First-principles data

According to r2SCAN meta-GGA, Ca₅V₃O₁₃ (space group No. 176) has a lowest optical phonon frequency of 26 cm^-1. According to r2SCAN+D4, AcSiSe₃ (space group No. 14) has a lowest optical phonon frequency of 51 cm^-1, a max. Gamma-point phonon frequency (incl. LO/TO splitting) of 546 cm^-1, a total bandwidth of hyperbolic dispersion of 117.3 cm^-1 and a frequency of the softest polar mode of 57 cm^-1.